First-principles data

DFT-r2SCAN run on amorphous InGaO_x (In/Ga = 1/5), Ga atom (bonded to 4 O; 3.80 Å from the defect) at an O vacancy (charge 0; the missing O was bonded to 3 Ga; nearest metals Ga at 1.4 Å, Ga at 1.8 Å, Ga at 2.2 Å, Ga at 3.4 Å and Ga at 3.4 Å) (remark: not checked against measurements; a learned potential made the glass; with the core hole its sign may differ) finished: initial-state Ga 1s core-level shift (CLS) from the mean Ga binding energy in the defect-free film = 0.01 eV, initial-state Ga 1s core-level binding energy shift relative to the same atom in the defect-free structure = -0.06 eV
DFT-r2SCAN run on amorphous Ga-Zn oxide (Ga:Zn = 1:1), Ga atom (bonded to 4 O; 3.46 Å from the defect) at an O vacancy holding one H (charge +1; as H on metal; the missing O was bonded to 1 Ga and 3 Zn; nearest metals Zn at 1.7 Å, Zn at 2.0 Å, Ga at 2.1 Å, Zn at 2.9 Å and Ga at 3.4 Å) (remark: not checked against measurements; a learned potential made the glass; without the cell's charged background, about 0.2 eV higher per unit of positive charge; with the core hole its sign may differ) finished: initial-state Ga 1s core-level shift (CLS) from the mean Ga binding energy in the defect-free film = 0.23 eV, initial-state Ga 1s core-level binding energy shift relative to the same atom in the defect-free structure = 0.09 eV
DFT-r2SCAN run on amorphous GaZnO_x (Ga/Zn = 2/1), Ga atom (with a share of the trapped electrons; neighbours O at 1.89, 1.91 and 1.95 Å; nearest metal Ga at 2.47 Å; 4.14 Å from the defect) at interstitial H (charge -1; as a hydroxyl; nearest metals Ga at 2.5 Å, Ga at 2.7 Å, Ga at 3.1 Å, Ga at 3.3 Å and Ga at 3.3 Å) (remark: not checked against measurements; a learned potential made the glass; metals trap two of the electrons; includes a lasting rearrangement of the glass; without the cell's charged background, about 0.2 eV higher per unit of positive charge; with the core hole its sign may differ) finished: initial-state Ga 1s core-level shift (CLS) from the mean Ga binding energy in the defect-free film = 0.33 eV, initial-state Ga 1s core-level binding energy shift relative to the same atom in the defect-free structure = 0.08 eV
DFT-r2SCAN run on low-density amorphous structure of InGaZnO4 at 5.53 grams per cubic centimetre, Ga atom (bonded to 4 O; 3.18 Å from the defect) at an O vacancy (charge +2; the missing O was bonded to 1 In, 1 Ga and 2 Zn; nearest metals Zn at 1.5 Å, Ga at 2.3 Å, In at 2.4 Å, Ga at 3.2 Å and Zn at 3.3 Å) (remark: not checked against measurements; a learned potential made the glass; without the cell's charged background, about 0.2 eV higher per unit of positive charge; with the core hole its sign may differ) finished: initial-state Ga 1s core-level shift (CLS) from the mean Ga binding energy in the defect-free film = 0.17 eV, initial-state Ga 1s core-level binding energy shift relative to the same atom in the defect-free structure = 0.28 eV
DFT-r2SCAN run on amorphous InGaO_x (In/Ga = 2/1), Ga atom (bonded to 4 O; 3.98 Å from the defect) at an O vacancy (charge 0; the missing O was bonded to 4 In; nearest metals In at 1.7 Å, In at 1.9 Å, In at 2.3 Å, In at 2.4 Å and Ga at 3.5 Å) (remark: not checked against measurements; a learned potential made the glass; it may ionize in a larger cell; with the core hole its sign may differ) finished: initial-state Ga 1s core-level shift (CLS) from the mean Ga binding energy in the defect-free film = -0.21 eV, initial-state Ga 1s core-level binding energy shift relative to the same atom in the defect-free structure = 0.28 eV
DFT-r2SCAN run on a-InGaZnO (In:Ga:Zn = 1:3:6), Ga atom (bonded to 4 O; 3.57 Å from the defect) at an O vacancy holding one H (charge +1; as H on metal; the missing O was bonded to 2 Ga and 1 Zn; nearest metals Ga at 1.8 Å, Ga at 1.8 Å, Zn at 2.6 Å, Zn at 3.2 Å and Ga at 3.4 Å) (remark: not checked against measurements; a learned potential made the glass; without the cell's charged background, about 0.2 eV higher per unit of positive charge; with the core hole its sign may differ) finished: initial-state Ga 1s core-level shift (CLS) from the mean Ga binding energy in the defect-free film = -0.47 eV, initial-state Ga 1s core-level binding energy shift relative to the same atom in the defect-free structure = 0.06 eV
DFT-r2SCAN run on a-InGaZnO (In:Ga:Zn = 2:3:1), Ga atom (bonded to 4 O; 2.83 Å from the defect) at interstitial H (charge -1; as H on metal; nearest metals In at 1.8 Å, In at 2.1 Å, Ga at 2.7 Å, Ga at 2.8 Å and In at 3.2 Å) (remark: not checked against measurements; a learned potential made the glass; the structure isn't a minimum in HSE06; usually not the lowest form at this charge; includes a lasting rearrangement of the glass; without the cell's charged background, about 0.2 eV higher per unit of positive charge; with the core hole its sign may differ) finished: initial-state Ga 1s core-level shift (CLS) from the mean Ga binding energy in the defect-free film = 0.17 eV, initial-state Ga 1s core-level binding energy shift relative to the same atom in the defect-free structure = -0.13 eV
DFT-r2SCAN run on amorphous In-Ga oxide (In:Ga = 1:1), Ga atom (bonded to 4 O; 3.31 Å from the defect) at interstitial H (charge -1; as H on metal; nearest metals Ga at 1.8 Å, In at 2.1 Å, In at 2.3 Å, In at 3.0 Å and Ga at 3.3 Å) (remark: not checked against measurements; a learned potential made the glass; usually not the lowest form at this charge; without the cell's charged background, about 0.2 eV higher per unit of positive charge; with the core hole its sign may differ) finished: initial-state Ga 1s core-level shift (CLS) from the mean Ga binding energy in the defect-free film = -0.11 eV, initial-state Ga 1s core-level binding energy shift relative to the same atom in the defect-free structure = -0.04 eV